With HSE06 on r2SCAN+rVV10 geometries, we obtain for a free-standing (001)-cut slab of Pbca TiO$_2$ (brookite) containing 4 layers of metal atoms (9.2 x 5.4 x 5.1 Å reference cell for hkl, uncovered surfaces) (remark: not checked against measurements; these methods wrongly put other TiO2 phases below rutile) an energy relative to the bulk rutile (P42/mnm) phase of 371.3 meV per cation and an energy of the crystal that it was cut from relative to the bulk rutile (P42/mnm) phase of -41.7 meV per cation.